hydroxylated monoclinic ZrO2 (-111) surface with a bridging OH density of 4.5 nm⁻², reaction O-H* + HfCl4 → O-HfCl3* + HCl at a full inhibitor layer of (dimethylamino)trimethylsilane (bound by SiMe3(NMe2) + H* → SiC3H9* + C2H7N; 3.0 per nm²), less one molecule per cell,, A = 1.33 nm² per cell by HSE06-D3(BJ)//r2SCAN+rVV10 (remark: not checked against measurements) => transition-state energy (relative to the separated reactants) -1.77 eV, activation barrier (from the adsorbed state) 0.79 eV, shift of the transition-state energy by the inhibitor (inhibited less uninhibited surface, each at its best site) 1.04 eV, reaction energy (from the separated reactants to the adsorbed products) -2.21 eV, reaction energy (from the separated reactants to the separated products) -1.88 eV
amorphous Al2O3 with 7.2 OH per nm², reaction [C2H3O2]* + MoO2Br2 → Br* + [C2H3O2]MoO2Br* at a full inhibitor layer of acetic acid (bound by AcOH + OH* → C2H3O2* + H2O; 5.4 per nm²), 1.11 nm² cell by ωB97M-V//r2SCAN+rVV10 (remark: not checked against measurements; from a constrained structure, not a true saddle; one patch of a glass that a learned potential made; the reference layer relaxed to a lower form; the slab has a lower form) => transition-state energy (relative to the separated reactants) 0.40 eV, activation barrier (from the adsorbed state) 1.44 eV
bare Ru(0001), reaction [C5H14NSi]* + Ta(NMe2)5 → NMe2* + [C5H14NSi]Ta(NMe2)4* (Ta(NMe2)5 = pentakis(dimethylamido)tantalum) at a full inhibitor layer of (dimethylamino)trimethylsilane (bound by SiMe3(NMe2) → SiC5H14N* + ½ H2; 1.9 per nm²), less one molecule per cell,, 1.57 nm² cell by rev-vdW-DF2//r2SCAN+rVV10 (remark: not checked against measurements; from a constrained structure, not a true saddle) => transition-state energy (relative to the separated reactants) 2.37 eV, activation barrier (from the adsorbed state) 3.54 eV
amorphous SiO2 surface bearing 4.1 OH groups per nm², reaction Ru(PhEt)(Et-chd) → Ru(PhEt)* + Et-chd (with further changes of bonds; Ru(PhEt)(Et-chd) = (1-ethyl-1,4-cyclohexadiene)(ethylbenzene)ruthenium), A = 1.45 nm² per cell by optB88-vdW//r2SCAN+rVV10 (remark: r2SCAN+rVV10 missed its lab check on barriers; a higher saddle may lie on the way; a lower path may exist; one patch of a glass that a learned potential made; other bonds change too; the products lie above the transition state; the slab has a lower form) => transition-state energy (relative to the separated reactants) -0.02 eV
a-Si3N4 surface bearing 4.3 NH2 groups and 4.3 NH groups per nm², reaction [C5H7O2]* + HfCl4 → Cl* + [C5H7O2]HfCl3 at a full inhibitor layer of acetylacetone (enol) (bound by Hacac + NH2* → C5H7O2* + NH3; 3.4 per nm²), A = 1.16 nm² per cell by ωB97M-V//r2SCAN+rVV10 (remark: not checked against measurements; its edge-sharing tetrahedra may be unusually reactive; one patch of a glass that a learned potential made; the slab has a lower form) => transition-state energy (relative to the separated reactants) 1.60 eV, activation barrier (from the adsorbed state) 3.03 eV, reaction energy (from the separated reactants to the adsorbed products) -1.86 eV, reaction energy (from the separated reactants to the separated products) -0.39 eV
bare molybdenum(110), reaction Mo(MeCp)(CO)2(NO) → O* + C8H7MoNO2* (Mo(MeCp)(CO)2(NO) = dicarbonyl(methylcyclopentadienyl)(nitrosyl)molybdenum) at a full inhibitor layer of butanethiol (bound by BuSH → C4H9S* + ½ H2; 5.9 per nm²), A = 1.54 nm² per cell by rev-vdW-DF2//r2SCAN+rVV10 (remark: not checked against measurements; the top may be a constrained point on the way into the layer) => transition-state energy (relative to the separated reactants) 3.80 eV, shift of the transition-state energy by the inhibitor (inhibited less uninhibited surface, each at its best site) 9.95 eV
amorphous HfO2 surface bearing 6.7 OH groups per nm², reaction O-H* + HfCp2Me2 → O-Hf(C5H5)2Me* + CH4 (HfCp2Me2 = bis(cyclopentadienyl)dimethylhafnium) at a full inhibitor layer of acetylacetone (enol) (bound by Hacac + OH* → C5H7O2* + H2O; 3.3 per nm²), less one molecule per cell,, A = 1.19 nm² per cell by HSE06-D3(BJ)//r2SCAN+rVV10 (remark: not checked against measurements; a higher saddle may lie on the way; a spectator ligand has slipped on or left its metal; an unconfirmed saddle; one patch of a glass that a learned potential made) => transition-state energy (relative to the separated reactants) 1.73 eV, activation barrier (from the adsorbed state) 2.42 eV, shift of the transition-state energy by the inhibitor (inhibited less uninhibited surface, each at its best site) 2.21 eV
hydrogen-free silicon oxycarbide glass with 9 atomic percent carbon (simulated as Si42C10O64), reaction Si-O + NH3 → Si-NH2 + H-O of one molecule with one Si-O bond, for cleavage of one 1.67 Å bond selected for a low transition-state energy, where the attacked Si has 4 O neighbors and the departing O has 2 Si neighbors, with an Si–O–Si angle of 158° by rev-vdW-DF2 on r2SCAN+rVV10 geometries (remark: barely checked against measurements; the glass is a bond-switching model; probably about 0.2 eV too low, to judge by coupled cluster on molecules) => transition-state energy (relative to the free gas and the empty glass) -0.25 eV
clean TiSi2(001) with the C54 structure, reaction Hf(NMe2)4 → C8H23HfN4* + H* (by C-H scission; Hf(NMe2)4 = tetrakis(dimethylamido)hafnium) at a full inhibitor layer of aniline (bound by aniline → C6H6N* + H*; 4.5 per nm²), less one molecule per cell,, A = 1.57 nm² per cell by r2SCAN+rVV10 (remark: not checked against measurements; other bonds change too; the inhibitors move aside, over an unknown barrier; the slab has a lower form) => transition-state energy (relative to the separated reactants) 1.18 eV, activation barrier (from the adsorbed state) 2.09 eV, shift of the transition-state energy by the inhibitor (inhibited less uninhibited surface, each at its best site) 3.64 eV, reaction energy (from the separated reactants to the adsorbed products) 0.60 eV
amorphous WO3 with 4.1 × 10¹⁴ OH/cm² (model of W native oxide), reaction Ru(tmm)(CO)3 → Ru(tmm)(CO)2* + CO (Ru(tmm)(CO)3 = tricarbonyl(trimethylenemethane)ruthenium) at a full inhibitor layer of butylphosphonic acid (bound by BuPO3H2 + OH* → PC4H10O3* + H2O; 1.4 per nm²), less one molecule per cell,, A = 1.46 nm² per cell by optB88-vdW//r2SCAN+rVV10 (remark: not checked against measurements; an unconfirmed saddle; one patch of a glass that a learned potential made) => transition-state energy (relative to the separated reactants) 0.62 eV, activation barrier (from the adsorbed state) 1.53 eV, shift of the transition-state energy by the inhibitor (inhibited less uninhibited surface, each at its best site) -0.12 eV
bare tungsten(110), reaction MoO2Cl2 → MoO2Cl2* (between the inhibitors) at a full inhibitor layer of pyridine (bound by pyridine → C5H4N* + ½ H2; 4.7 per nm²), less one molecule per cell,, A = 1.48 nm² per cell by optB88-vdW//r2SCAN+rVV10 (remark: not checked against measurements; the inhibitors move aside, over an unknown barrier; the top may be a constrained point on the way into the layer) => transition-state energy (relative to the separated reactants) -1.29 eV, activation barrier (from the adsorbed state) 0.76 eV
clean (100)-oriented TiN surface, reaction Ru(EtCp)2 → C14H17Ru* + H* (by C-H scission, on the surface's metal atoms; Ru(EtCp)2 = bis(ethylcyclopentadienyl)ruthenium) at a full inhibitor layer of butanethiol (bound by BuSH → C4H9S* + ½ H2; 5.6 per nm²), less one molecule per cell,, A = 1.78 nm² per cell by rev-vdW-DF2//r2SCAN+rVV10 (remark: not checked against measurements; from a constrained structure, not a true saddle; the inhibitors move aside, over an unknown barrier; the reference layer relaxed to a lower form) => transition-state energy (relative to the separated reactants) 2.55 eV, activation barrier (from the adsorbed state) 3.11 eV, shift of the transition-state energy by the inhibitor (inhibited less uninhibited surface, each at its best site) 2.06 eV
bare copper(111), reaction C4H10O3P* + H2 → BuPO3H2 + H* at a full inhibitor layer of butylphosphonic acid (bound by BuPO3H2 → PC4H10O3* + ½ H2; 5.4 per nm²), A = 1.48 nm² per cell by RPBE//r2SCAN+rVV10 (remark: r2SCAN+rVV10 missed its lab check on layers' densities and losses; the saddle may be that of another motion; the top comes before the co-reactant splits) => transition-state energy (relative to the separated reactants) 1.46 eV
amorphous MoO3 with 4.1 OH per nm² (a model of molybdenum's native oxide), reaction [C2H3O2]* + Hf(NMe2)4 → NMe2* + [C2H3O2]Hf(NMe2)3* (Hf(NMe2)4 = tetrakis(dimethylamido)hafnium) at a full inhibitor layer of acetic acid (bound by AcOH + OH* → C2H3O2* + H2O; 4.1 per nm²), less one molecule per cell,, 1.46 nm² cell by optB88-vdW//r2SCAN+rVV10 (remark: not checked against measurements; a structure isn't fully relaxed; from a constrained structure, not a true saddle; one patch of a glass that a learned potential made; the reference layer relaxed to a lower form) => transition-state energy (relative to the separated reactants) -1.50 eV